Formula  Space group  Method  ΔE_f [eV atom⁻¹]
kagome iron monostannide  P6/mmm, hexagonal  r2SCAN  0.07
CsSc₃Te₅  Pnma, orthorhombic  r2SCAN+rVV10  -1.49